At the derived from HSE06, and from the study of self-trapping (r²SCAN+rVV10, with the carrier's self-interaction removed), with any spin-orbit correction level, RbInGa2F8 (Pmmn) shows a calculated energy gap, corrected for any spin-orbit coupling, minus the depth of the self-trapped hole (STH) state measured from the VBM of 1.81 eV.
According to derived from HSE06, and from the study of self-trapping (r²SCAN, with the carrier's self-interaction removed), with any spin-orbit correction, CaFe2O4-type BaLa₂O₄ has a calculated energy gap, corrected for any spin-orbit coupling, minus the depth of the self-trapped hole (STH) state measured from the VBM of 3.33 eV.
According to derived from HSE06, and from the study of self-trapping (r²SCAN+rVV10, with the carrier's self-interaction removed), with any spin-orbit correction, S₄O₁₁ (P2₁) has a calculated energy gap, corrected for any spin-orbit coupling, minus the depth of the self-trapped hole (STH) state measured from the VBM of 1.91 eV.
At the derived from HSE06, and from the study of self-trapping (r²SCAN, with the carrier's self-interaction removed), with any spin-orbit correction level, Rb₁₆B₈O₂₁ (P1) shows a calculated energy gap, corrected for any spin-orbit coupling, minus the depth of the self-trapped hole (STH) state measured from the VBM of 2.29 eV.
According to derived from HSE06, and from the study of self-trapping (r²SCAN+rVV10, with the carrier's self-interaction removed), with any spin-orbit correction, Zn₂(NH₂)F₃ (Pmmn) has a calculated energy gap, corrected for any spin-orbit coupling, minus the depth of the self-trapped hole (STH) state measured from the VBM of 3.05 eV.
At the derived from HSE06, and from the study of self-trapping (r²SCAN, with the carrier's self-interaction removed), with any spin-orbit correction level, BaCa₂(O₂)₃ (P-1) shows a calculated energy gap, corrected for any spin-orbit coupling, minus the depth of the self-trapped hole (STH) state measured from the VBM of 2.18 eV.
According to derived from HSE06, and from the study of self-trapping (r²SCAN, with the carrier's self-interaction removed), with any spin-orbit correction, Ba₁₆Hf₁₅TeO₄₈ (R3m) has a calculated energy gap, corrected for any spin-orbit coupling, minus the depth of the self-trapped hole (STH) state measured from the VBM of 1.03 eV.
At the derived from HSE06, and from the study of self-trapping (r²SCAN, with the carrier's self-interaction removed), with any spin-orbit correction level, BaZn3(NH2)3ClF4 (P1) shows a calculated energy gap, corrected for any spin-orbit coupling, minus the depth of the self-trapped hole (STH) state measured from the VBM of 3.08 eV.
According to derived from HSE06, and from the study of self-trapping (r²SCAN+rVV10, with the carrier's self-interaction removed), with any spin-orbit correction, Mg3Ge2O5(OH)4 (P31m) has a calculated energy gap, corrected for any spin-orbit coupling, minus the depth of the self-trapped hole (STH) state measured from the VBM of 2.48 eV.
At the derived from HSE06, and from the study of self-trapping (r²SCAN, with the carrier's self-interaction removed), with any spin-orbit correction level, Cs6K3Al3H4F14 (Immm) shows a calculated energy gap, corrected for any spin-orbit coupling, minus the depth of the self-trapped hole (STH) state measured from the VBM of 2.34 eV.
According to derived from HSE06, and from the study of self-trapping (r²SCAN, with the carrier's self-interaction removed), with any spin-orbit correction, calcium tin fluoride (CaSn₃F₁₂) (P1) has a calculated energy gap, corrected for any spin-orbit coupling, minus the depth of the self-trapped hole (STH) state measured from the VBM of 1.76 eV.
At the derived from HSE06, and from the study of self-trapping (r²SCAN, with the carrier's self-interaction removed), with any spin-orbit correction level, silver indium zirconium fluoride (AgInZrF₈) (P-1) shows a calculated energy gap, corrected for any spin-orbit coupling, minus the depth of the self-trapped hole (STH) state measured from the VBM of 1.73 eV.
According to derived from HSE06, and from the study of self-trapping (r²SCAN+rVV10, with the carrier's self-interaction removed), with any spin-orbit correction, Cs6SbTe5O11F7 (P1) has a calculated energy gap, corrected for any spin-orbit coupling, minus the depth of the self-trapped hole (STH) state measured from the VBM of 1.59 eV.
According to derived from HSE06, and from the study of self-trapping (r²SCAN+rVV10, with the carrier's self-interaction removed), with any spin-orbit correction, S3O7 (P1) has a calculated energy gap, corrected for any spin-orbit coupling, minus the depth of the self-trapped hole (STH) state measured from the VBM of 2.34 eV.
At the derived from HSE06, and from the study of self-trapping (r²SCAN, with the carrier's self-interaction removed), with any spin-orbit correction level, KBaVO3(SeO3) (Pbcm) shows a calculated energy gap, corrected for any spin-orbit coupling, minus the depth of the self-trapped hole (STH) state measured from the VBM of 1.15 eV.
According to derived from HSE06, and from the study of self-trapping (r²SCAN+rVV10, with the carrier's self-interaction removed), with any spin-orbit correction, K12(AsO5)(AsO4)3 (P1) has a calculated energy gap, corrected for any spin-orbit coupling, minus the depth of the self-trapped hole (STH) state measured from the VBM of 2.00 eV.
According to derived from HSE06, and from the study of self-trapping (r²SCAN+rVV10, with the carrier's self-interaction removed), with any spin-orbit correction, Rb₃(SH)₂(SeH) (P2₁/c) has a calculated energy gap, corrected for any spin-orbit coupling, minus the depth of the self-trapped hole (STH) state measured from the VBM of 1.81 eV.
At the derived from HSE06, and from the study of self-trapping (r²SCAN, with the carrier's self-interaction removed), with any spin-orbit correction level, Na₆(BO₄)(BO₃) (P2₁) shows a calculated energy gap, corrected for any spin-orbit coupling, minus the depth of the self-trapped hole (STH) state measured from the VBM of 1.73 eV.
According to derived from HSE06, and from the study of self-trapping (r²SCAN+rVV10, with the carrier's self-interaction removed), with any spin-orbit correction, arsenic dioxide (Pna2₁) has a calculated energy gap, corrected for any spin-orbit coupling, minus the depth of the self-trapped hole (STH) state measured from the VBM of 2.17 eV.
At the derived from HSE06, and from the study of self-trapping (r²SCAN, with the carrier's self-interaction removed), with any spin-orbit correction level, cesium rhenium oxide (Cs₃ReO₅) (P3₁21) shows a calculated energy gap, corrected for any spin-orbit coupling, minus the depth of the self-trapped hole (STH) state measured from the VBM of 1.39 eV.
At the derived from HSE06, and from the study of self-trapping (r²SCAN, with the carrier's self-interaction removed), with any spin-orbit correction level, mercury beryllium fluoride (HgBeF₄) (Cmcm) shows a calculated energy gap, corrected for any spin-orbit coupling, minus the depth of the self-trapped hole (STH) state measured from the VBM of 1.99 eV.
According to derived from HSE06, and from the study of self-trapping (r²SCAN+rVV10, with the carrier's self-interaction removed), with any spin-orbit correction, Na3ScCl6 (P63/mcm) has a calculated energy gap, corrected for any spin-orbit coupling, minus the depth of the self-trapped hole (STH) state measured from the VBM of 2.14 eV.
According to derived from HSE06, and from the study of self-trapping (r²SCAN, with the carrier's self-interaction removed), with any spin-orbit correction, Na10LiAl11O22 (Cm) has a calculated energy gap, corrected for any spin-orbit coupling, minus the depth of the self-trapped hole (STH) state measured from the VBM of 2.54 eV.
According to derived from HSE06, and from the study of self-trapping (r²SCAN, with the carrier's self-interaction removed), with any spin-orbit correction, monoclinic gallium sesquioxide has a calculated energy gap, corrected for any spin-orbit coupling, minus the depth of the self-trapped hole (STH) state measured from the VBM of 2.34 eV.
At the derived from HSE06, and from the study of self-trapping (r²SCAN, with the carrier's self-interaction removed), with any spin-orbit correction level, Li2Sr4(O2)5 (P21/c) shows a calculated energy gap, corrected for any spin-orbit coupling, minus the depth of the self-trapped hole (STH) state measured from the VBM of 2.13 eV.
According to derived from HSE06, and from the study of self-trapping (r²SCAN+rVV10, with the carrier's self-interaction removed), with any spin-orbit correction, Na₁₅SrO(CN₂)₇(OH) (Cm) has a calculated energy gap, corrected for any spin-orbit coupling, minus the depth of the self-trapped hole (STH) state measured from the VBM of 2.61 eV.
According to derived from HSE06, and from the study of self-trapping (r²SCAN+rVV10, with the carrier's self-interaction removed), with any spin-orbit correction, Y6WO12 (R-3) has a calculated energy gap, corrected for any spin-orbit coupling, minus the depth of the self-trapped hole (STH) state measured from the VBM of 2.50 eV.
At the derived from HSE06, and from the study of self-trapping (r²SCAN+rVV10, with the carrier's self-interaction removed), with any spin-orbit correction level, Mg₃Zn₁₂GeF₃₂ (C2) shows a calculated energy gap, corrected for any spin-orbit coupling, minus the depth of the self-trapped hole (STH) state measured from the VBM of 1.43 eV.